DFT results

monoclinic hafnium oxide (space group P2₁/c, monoclinic), osmium-on-hafnium substitution (Os_Hf), charge -3, spin 1/2, about C1 symmetry, nucleus: O with 2 Hf at 2.02 to 2.13 Å and 1 Os at 2.09 Å, 2.09 Å from the atom with the most spin; HSE06 hybrid DFT (remark: this charge is never the stable one); isotropic ¹⁷O HFCC 2.39 MHz; ¹⁷O anisotropic hfi parameter (A∥ − a)/2 -1.15 MHz; nuclear quadrupole coupling constant of ¹⁷O -2.57 MHz; EFG asymmetry (V_xx − V_yy)/V_zz 0.35; ∫(ρ↑ − ρ↓) dV over the atom's Voronoi cell 0.011 electrons; p-projected spin magnetization within the atom's PAW sphere 0.001 electrons
α-quartz SiO2(10-10) with 7.6 vicinal silanols per nm², after adsorbing 4.6 HCl per nm², 1.31 nm² cell; r²SCAN+rVV10 (remark: from a provisional projection); bond-averaged H-Cl ICOHP for added H atoms with Cl coordination number 1 -7.45 eV; ⟨ICOBI⟩(H–Cl), added H, CN_Cl = 1 0.81